When PdNiGeSi [Pmc2$_{1}$] ((001)-plane biaxial strain: +2%) is calculated with PET-MAD-S 1.6 (machine-learned potential), the atomic volume is 14.3 Å³/atom.
When Pt$_{2}$Ni$_{2}$GeSi$_{3}$ [Pm] is calculated with PBEsol, the atomic volume is 13.6 Å³/atom.